First-principles data

According to PBEsol+DMFT, tetragonal CrAu3 (I4/mmm) has a maximum long-time d-shell magnetic moment in the paramagnetic phase of 4.385 Bohr magnetons and a largest instantaneous d-shell magnetic moment of 4.461 Bohr magnetons.